Pd8Sb2P in C2/m, #12 by DFT-r2SCAN => density of electronic states at εF 0.38 per eV per atom
Ca8Pt2Sn in C2/m, #12 by DFT-r2SCAN => density of electronic states at εF 0.47 per eV per atom
La2AgIn7 in P4mm, #99 by DFT-r2SCAN => density of electronic states at εF 0.28 per eV per atom
Ca2Pt2Zn15 in R-3m, #166 by DFT-r2SCAN => density of electronic states at εF 0.24 per eV per atom
CaY5 in Amm2, #38 by DFT-r2SCAN => density of electronic states at εF 0.82 per eV per atom
V2Fe3Al in Cmmm by DFT-r2SCAN => density of electronic states at εF 0.63 per eV per atom
PdAgSn2 in P-3m1, #164 by DFT-r2SCAN => density of electronic states at εF 0.34 per eV per atom
HfZr3Bi2 in Cmmm by DFT-r2SCAN => density of electronic states at εF 0.70 per eV per atom
Pd8Pt2Bi in C2/m, #12 by DFT-r2SCAN => density of electronic states at εF 1.10 per eV per atom
Mo in Im-3m by DFT-r2SCAN => density of electronic states at εF 0.55 per eV per atom
Nb5Au4Si4 in I4/m, #87 by DFT-r2SCAN => density of electronic states at εF 0.41 per eV per atom
La2Pd3Si2 in C2/m, #12 by DFT-r2SCAN => density of electronic states at εF 0.51 per eV per atom
CaLaMg2Au4 in R-3m, #166 by DFT-r2SCAN => density of electronic states at εF 0.52 per eV per atom
RbCr3F9 in P6/mmm, #191 by r²SCAN+U => density of electronic states at εF 0.10 per eV per atom
WGeAs in C2/m, #12 by DFT-r2SCAN => density of electronic states at εF 0.11 per eV per atom
Sc2CO in Pmmn, #59 by DFT-r2SCAN => density of electronic states at εF 0.020 per eV per atom
In5Sb in Amm2, #38 by DFT-r2SCAN => density of electronic states at εF 0.37 per eV per atom
La3Cu3Ga8 in Immm, #71 by DFT-r2SCAN => density of electronic states at εF 0.21 per eV per atom
W5Mo in Cmmm by DFT-r2SCAN => density of electronic states at εF 0.39 per eV per atom
Ba5Zn4Ga in P4/mmm, #123 by DFT-r2SCAN => density of electronic states at εF 0.67 per eV per atom
Ta2CTe2 in P-3m1, #164 by r²SCAN+rVV10 => density of electronic states at εF 0.17 per eV per atom
La2Fe5B4 in Fmmm, #69 by DFT-r2SCAN => density of electronic states at εF 0.30 per eV per atom
Pt2InGe in Pmmn, #59 by DFT-r2SCAN => density of electronic states at εF 0.34 per eV per atom
Ba8InAl2 in Immm, #71 by DFT-r2SCAN => density of electronic states at εF 0.48 per eV per atom
DyPtIn in P-62m, #189 by DFT-r2SCAN => density of electronic states at εF 0.80 per eV per atom
FePd2Pt5 in I4/mmm, #139 by DFT-r2SCAN => density of electronic states at εF 0.79 per eV per atom
La2MgNi4Ga3 in P-4m2, #115 by DFT-r2SCAN => density of electronic states at εF 0.72 per eV per atom
La3Pd2Al9 in Immm, #71 by DFT-r2SCAN => density of electronic states at εF 0.33 per eV per atom
Ba2SrAu6 in P6/mmm, #191 by DFT-r2SCAN => density of electronic states at εF 0.30 per eV per atom
GdFeC2 in Amm2, #38 by DFT-r2SCAN => density of electronic states at εF 0.091 per eV per atom
Pt3Cu2 in R-3m, #166 by DFT-r2SCAN => density of electronic states at εF 0.79 per eV per atom
YPd3Al2 in P6/mmm, #191 by DFT-r2SCAN => density of electronic states at εF 0.47 per eV per atom